| Formula | Space group | Case | Theory | Remark | Result |
|---|---|---|---|---|---|
| GaSb | F-43m | perfect dislocation of 60° character, Burgers vector 1/2⟨110⟩, line along ⟨110⟩, glide plane (111), core structure: Ga core: glide set, with a 5/7 ring and a single period; Sb core: glide set, with a 5/7 ring and its core atoms paired along the line, dipole array with cores 21 Å apart | HSE06 on r2SCAN geometries | not checked against measurements | dislocation line energy (core + elastic), average of the Ga and Sb cores 0.798 eV/Å |
| AlP | F-43m | Lomer edge dislocation, Burgers vector 1/2⟨110⟩, line along ⟨110⟩, glide plane (001), core structure: 5/7 ring, dipole array with cores 19 Å apart | dielectric-dependent r2SCAN hybrid on r2SCAN geometries | not checked against measurements; the crystal between the cell's cores is strongly sheared | dislocation line energy (core + elastic), average of the Al and P cores 1.280 eV/Å |
| GaN | P6_3mc | 30° Shockley partial dislocation on the basal plane, Burgers vector 1/3⟨1-100⟩, line along ⟨11-20⟩, glide plane (0001), core structure: Ga core: glide set, with its core atoms paired along the line; N core: glide set, unreconstructed, dipole array with cores 15 Å apart | HSE06 on r2SCAN geometries | not checked against measurements; the cell has little or no gap, so it may not be converged | average line energy of the Ga- and N-terminated dislocation cores, sum of core, elastic strain and fault terms 0.831 eV/Å |
| C | Fd-3m | perfect dislocation of 60° character, Burgers vector 1/2⟨110⟩, line along ⟨110⟩, glide plane (111), core structure: glide set, with a 5/7 ring and its core atoms paired along the line, dipole array with cores 12 Å apart | dielectric-dependent r2SCAN hybrid on r2SCAN geometries | not checked against measurements | E/L (core + elastic) 3.875 eV/Å |
| ZnSe | F-43m | 90-degree Shockley partial, Burgers vector 1/6⟨112⟩, line along ⟨110⟩, glide plane (111), core structure: glide set, unreconstructed, dipole array with cores 19 Å apart | dielectric-dependent r2SCAN hybrid on r2SCAN geometries | not checked against measurements | average line energy of the Se- and Zn-terminated dislocation cores, sum of core, elastic strain and fault terms 0.531 eV/Å |
| AlSb | F-43m | Lomer edge dislocation, Burgers vector 1/2⟨110⟩, line along ⟨110⟩, glide plane (001), core structure: 5/7 ring, dipole array with cores 22 Å apart | dielectric-dependent r2SCAN hybrid on r2SCAN geometries | not checked against measurements; the crystal between the cell's cores is strongly sheared | dislocation line energy (core + elastic), average of the Al and Sb cores 0.921 eV/Å |
| BAs | F-43m | full screw dislocation, Burgers vector 1/2⟨110⟩, line along ⟨110⟩, core structure: shuffle set, in the middle of a six-membered ring, dipole array with cores 17 Å apart | HSE06 on r2SCAN geometries | not checked against measurements | E/L (core + elastic) 1.773 eV/Å |
| AlAs | F-43m | 90° Shockley partial, Burgers vector 1/6⟨112⟩, line along ⟨110⟩, glide plane (111), core structure: glide set, with the single-period reconstruction, dipole array with cores 20 Å apart | dielectric-dependent r2SCAN hybrid on r2SCAN geometries | not checked against measurements; the cell has little or no gap, so it may not be converged; an electronic state is unsure | average line energy of the Al- and As-terminated dislocation cores, sum of core, elastic strain and fault terms 0.689 eV/Å |
| SiC | F-43m | vacancy-type Frank partial dislocation, Burgers vector 1/3⟨111⟩, line along ⟨110⟩, fault plane (111), lowest core structure found, dipole array with cores 13 Å apart | HSE06 on r2SCAN geometries | not checked against measurements; the cell has little or no gap, so it may not be converged; a split core, whose energy depends on the cell | average line energy of the C- and Si-terminated dislocation cores, sum of core, elastic strain and fault terms 2.355 eV/Å |
| CdTe | F-43m | 30-degree Shockley partial, Burgers vector 1/6⟨112⟩, line along ⟨110⟩, glide plane (111), core structure: glide set, unreconstructed, dipole array with cores 22 Å apart | dielectric-dependent r2SCAN hybrid on r2SCAN geometries | not checked against measurements | average line energy of the Cd- and Te-terminated dislocation cores, sum of core, elastic strain and fault terms 0.213 eV/Å |
| ZnO | P6_3mc | 30° Shockley partial dislocation on the basal plane, Burgers vector 1/3⟨1-100⟩, line along ⟨11-20⟩, glide plane (0001), core structure: glide set, unreconstructed, dipole array with cores 15 Å apart | HSE06 on r2SCAN geometries | not checked against measurements | average line energy of the O- and Zn-terminated dislocation cores, sum of core, elastic strain and fault terms 0.426 eV/Å |
| AlN | P63mc | threading edge (a-type) dislocation, Burgers vector 1/3⟨11-20⟩, line along [0001], glide plane (1-100), lowest core structure found, dipole array with cores 16 Å apart | HSE06 on r2SCAN geometries | not checked against measurements | total dislocation energy per unit length, core plus elastic, averaged over two inequivalent cores 2.675 eV/Å |